According to r2SCAN, Y4RuPt (C2/c) has a D(EF) of 0.97 per eV per atom.

According to r2SCAN, Ag5Sn2 (C2/c) has a D(EF) of 0.28 per eV per atom.

According to r2SCAN, AmZnPO (R-3m) has a D(EF) of 0.38 per eV per atom.

At the r2SCAN level, Zn3Pt (No. 59) shows a D(EF) of 0.27 per eV per atom.

At the r2SCAN level, MgAu6In (Amm2) shows a D(EF) of 0.30 per eV per atom.

At the r2SCAN+rVV10 level, PtV2Te6 (C2/m) shows a D(EF) of 0.61 per eV per atom.

According to r2SCAN+rVV10, AgBa8O2 (No. 15) has a D(EF) of 0.79 per eV per atom.

At the r2SCAN level, RhCu2Se2S (No. 12) shows a D(EF) of 0.51 per eV per atom.

At the r2SCAN level, Sr2Al7Sn (P-4m2) shows a D(EF) of 0.24 per eV per atom.

At the r2SCAN level, IrNi3 (No. 65) shows a D(EF) of 1.00 per eV per atom.

According to r2SCAN, GaZnCoMn (No. 121) has a D(EF) of 0.35 per eV per atom.

According to r2SCAN, Sc6CS5 (No. 12) has a D(EF) of 0.41 per eV per atom.

According to r2SCAN, Al24Pt9Y4 (No. 2) has a D(EF) of 0.19 per eV per atom.

At the r2SCAN level, Pt4Sr2As3 (No. 119) shows a D(EF) of 0.54 per eV per atom.

According to r2SCAN+rVV10, MgYBa2Te5 (No. 36) has a D(EF) of 0.61 per eV per atom.

According to r2SCAN, CuRh2Y2Si3 (No. 38) has a D(EF) of 0.37 per eV per atom.

According to r2SCAN, Mg3Sr5 (No. 193) has a D(EF) of 0.84 per eV per atom.

At the r2SCAN level, CuMg11Sr (No. 12) shows a D(EF) of 0.48 per eV per atom.

At the r2SCAN level, Lu2Co12P7 (P-6) shows a D(EF) of 0.37 per eV per atom.

At the r2SCAN level, Sc2N (No. 166) shows a D(EF) of 0.47 per eV per atom.

According to r2SCAN, La3Au2Zn (P4/mmm) has a D(EF) of 0.75 per eV per atom.

According to r2SCAN+U, IrPdFeO6 (No. 163) has a D(EF) of 0.26 per eV per atom.

At the r2SCAN level, Ca2Rh3Si (P63/mmc) shows a D(EF) of 0.66 per eV per atom.

At the r2SCAN level, V3NiAl (P21/m) shows a D(EF) of 0.49 per eV per atom.